Computed values

According to r2SCAN+rVV10, Eu₂PBr₂ in P3̄m1 (remark: the magnetic order is undecided) has a magnetic moment of 2.60 μB per atom.
At the DD-r2SCANH with spin-orbit coupling level, BeGa₂S₄ in I4̄ shows a theoretical band gap of 4.40 eV.